Task: estimate the r²SCAN+rVV10 result for the reaction Al-O + HF → Al-F + H-O of one molecule with one Al-O bond in a-Al2SiO5 (at one 1.7 Å bond picked for a low transition state and for a low product, with the attacked Al bonded to 4 O, and the leaving O to 2 Al at an angle of 126° to the bond, before the molecule comes) (remark: a learned potential made the glass).
Answer: partial charge of the attacked aluminum from Bader analysis 2.48 e and QTAIM charge of the leaving O atom -1.62 e

Task: estimate the r²SCAN+rVV10 result for the reaction Al-O + H2 → Al-H + H-O of one molecule with one Al-O bond in a-Al2O3 (saddle-point configuration, one Al–O bond (1.72 Å) picked for low saddle-point energy, attacked Al bound to 4 O, leaving O shared by 3 Al, angles of 127° and 148° with this bond) (remark: a learned potential made the glass; other bonds change too; the attacked bond doesn't fully break; a higher saddle may lie on the way).
Answer: partial charge of the attacked aluminum from Bader analysis 2.48 e, QTAIM charge of the leaving O atom -1.51 e, partial charge (Bader) on the attacking H of the molecule -0.60 e and atoms-in-molecules (AIM) net charge of the transferred hydrogen 0.48 e

Q: What does r²SCAN+rVV10 give for the reaction Al-N + H2 → Al-H + H-N of one molecule with one Al-N bond in a-AlN (at one 1.9 Å bond picked as typical, with the attacked Al bonded to 4 N, and the leaving N to 4 Al at angles of 112°, 116° and 121° to the bond, at the transition state) (remark: a learned potential made the glass; the attacked bond doesn't fully break)?
A: The partial charge of the attacked aluminum from Bader analysis is 2.42 e, the QTAIM charge of the leaving N atom is -2.08 e, the partial charge (Bader) on the attacking H of the molecule is -0.50 e and the atoms-in-molecules (AIM) net charge of the transferred hydrogen is 0.13 e.

Q: What does r²SCAN+rVV10 give for the reaction Al-O + HF → Al-F + H-O of one molecule with one Al-O bond in amorphous HfAl2O5 (at one 1.88 Å bond picked for a low product, with the attacked Al bonded to 6 O, and the leaving O to 3 Al at angles of 89° and 120° to the bond, in the product) (remark: a learned potential made the glass; other bonds change too; the molecule falls apart with no barrier)?
A: The partial charge of the attacked aluminum from Bader analysis is 2.50 e, the QTAIM charge of the leaving O atom is -1.51 e, the Bader charge q of the F from the incoming molecule is -0.91 e and the atoms-in-molecules (AIM) net charge of the transferred hydrogen is 0.65 e.

Q: What does r²SCAN+rVV10 give for the reaction Al-O + H2O → Al-OH + H-O of one molecule with one Al-O bond in a-Zr2Al2O7 (at one 1.81 Å bond picked as typical, with the attacked Al bonded to 5 O, and the leaving O to 1 Al and 2 Zr at angles of 112° and 133° to the bond, with the molecule beside it, before it reacts) (remark: a learned potential made the glass; other bonds change too)?
A: The partial charge of the attacked aluminum from Bader analysis is 2.51 e, the QTAIM charge of the leaving O atom is -1.41 e, the Bader charge q of the O from the incoming molecule is -1.39 e and the atoms-in-molecules (AIM) net charge of the transferred hydrogen is 0.63 e.

Task: estimate the r²SCAN+rVV10 result for the reaction Al-N + H2O → Al-OH + H-N of one molecule with one Al-N bond in a-Al3O3N (at one 1.82 Å bond picked as typical, with the attacked Al bonded to 2 O and 2 N, and the leaving N to 4 Al at angles of 106°, 115° and 127° to the bond, in the product) (remark: a learned potential made the glass; other bonds change too; the attacked bond doesn't fully break).
Answer: partial charge of the attacked aluminum from Bader analysis 2.46 e, QTAIM charge of the leaving N atom -2.04 e, Bader charge q of the O from the incoming molecule -1.52 e and atoms-in-molecules (AIM) net charge of the transferred hydrogen 0.42 e